LiGeNbO5 (Pnma), holes by r²SCAN + spin-orbit coupling -> highest power factor normalised by the relaxation time at room temperature 12 ×10¹⁰ W/(m K² s), highest power factor normalised by the relaxation time at 600 K 18 ×10¹⁰ W/(m K² s), highest power factor normalised by the relaxation time at 900 K 19 ×10¹⁰ W/(m K² s)
Zn2MnTeO6 (C2/c), at 300 K by r²SCAN+U -> third-order force as a percentage of the second-order force for classical thermal displacements 16, % of heat-carrying phonon scattering from 4ph processes 6, off-diagonal contribution to lattice thermal conductivity in percent 4
Ag4(SO4)Te (P213) by r2SCAN meta-GGA -> εs 12
Ba4Nb2WO12 (R3m), at 300 K by r2SCAN meta-GGA -> frequency ω at which the normalized cumulative κL of 100 nm grains reaches 50% 59 cm⁻¹, frequency ω at which the normalized cumulative κL of 100 nm grains reaches 90% 305 cm⁻¹
MgMnIn4S8 (R3m), at 600 K by r2SCAN meta-GGA -> lattice thermal conductivity κL of an individual 100 nm crystallite along the a axis 1.5 W/m·K, intragrain lattice thermal conductivity along b for a grain size of 100 nm 1.5 W/m·K, intragrain lattice thermal conductivity along c for a grain size of 100 nm 1.5 W/m·K
ZrTa2N (P4/nmm) by PBEsol + spin-orbit coupling -> λ 0.48, Σλ_ν/λ for the three lowest phonon branches (ν = 1–3) 31 %, superconducting Tc 0.97 K, anisotropic Tc 1.2 K, Tc (McMillan) 1.1 K, Allen-Dynes superconducting critical temperature 1.1 K
ZnRh2Se4 (Fd-3m) by r2SCAN meta-GGA -> shortest Rh–Se bond length 2.49 Å, shortest Zn–Se bond length 2.49 Å
Ta5W3 (P4/mmm) by r2SCAN meta-GGA -> u_rms,∥c(Ta, 298 K) 0.057 Å, square root of the mean-square displacement (MSD) of Ta along an axis normal to c at 298 K 0.060 Å, u_rms,∥c(W, 298 K) 0.058 Å, square root of the mean-square displacement (MSD) of W along an axis normal to c at 298 K 0.056 Å
antifluorite Mg2Ge, p-type carriers by r²SCAN + spin-orbit coupling (remark: The undoped crystal's own electrons and holes change the coefficient by 10 μV/K or more up to 10¹⁹ per cm³ at 600 K and up to 10²⁰ at 900 K, and the second set's often at heavier doping and lower temperature too. Those values, of which some even have their sign reversed, hang on the gap, and on giving electrons and holes the same relaxation time. r2SCAN usually makes a gap too narrow. HSE06 gives these bands a gap of 0.44 eV) -> thermopower at 600 K for a doping level of 1e+18 cm⁻³ 93 μV K⁻¹, thermopower at 600 K for a doping level of 1e+19 cm⁻³ 393 μV K⁻¹, thermopower at 600 K for a doping level of 1e+20 cm⁻³ 235 μV K⁻¹, thermopower at 600 K for a doping level of 1e+21 cm⁻³ 88 μV K⁻¹
SrSnS3 (Cmcm) by r2SCAN meta-GGA -> highest phonon frequency ω_max 353 cm⁻¹, maximum ωLO(Γ) 353 cm⁻¹, first moment of the normalized phonon density of states 182 cm⁻¹, Debye temperature from the first moment of the phonon density of states 349 K, max. phononic bandgap width 0 cm⁻¹, E_ZPE 33.8 meV/atom
MoMn2P12 (C2/c), at 300 K by r2SCAN meta-GGA -> third-order force as a percentage of the second-order force for classical thermal displacements 12, % of heat-carrying phonon scattering from 4ph processes 2, off-diagonal contribution to lattice thermal conductivity in percent 1
AgMgPt2O6 (Cmmm), at 300 K by r2SCAN meta-GGA -> lattice thermal conductivity κL of an individual 100 nm crystallite along the a axis 8.0 W/m·K, intragrain lattice thermal conductivity along b for a grain size of 100 nm 6.1 W/m·K, intragrain lattice thermal conductivity along c for a grain size of 100 nm 17 W/m·K